According to rVV10, a freestanding sheet of monoclinic PtTa$_{2}$S$_{4}$Se$_{2}$ in #12 (2 layers) has a work function of 5.29 eV.